{"compound": "Ru(0001) (bare) versus the hydroxylated monoclinic ZrO2(-111) surface (4.5 bridging OH groups per nm²)", "system": "initial uptake of tricarbonyl(trimethylenemethane)ruthenium after the inhibitor 3-hexyne (100 Pa; a layer with a one-molecule gap in each cell wherever it stays), gas-phase precursor at a pressure of 10 Pa", "method": "transition-state theory on r2SCAN+rVV10 (no better than guessing on published processes)", "remark": "this method missed its lab check on sticking probabilities; first steps on ideal surfaces, not a film's selectivity; the limits are for a further step that takes 1 s or no time; this approach missed its lab check on selectivity; uptake on Ru(0001) is rough; uptake on ZrO2 is rough", "lower limit of log10 of the uptake rate on Ru(0001) over that on ZrO2 (150 °C)": -6.7, "lower limit of log10 of the uptake rate on Ru(0001) over that on ZrO2 (250 °C)": -5.4, "lower limit of log10 of the uptake rate on Ru(0001) over that on ZrO2 (350 °C)": -4.5, "upper limit of log10 of the uptake rate on Ru(0001) over that on ZrO2 (150 °C)": -1.3, "upper limit of log10 of the uptake rate on Ru(0001) over that on ZrO2 (250 °C)": 1.3, "upper limit of log10 of the uptake rate on Ru(0001) over that on ZrO2 (350 °C)": 1.2}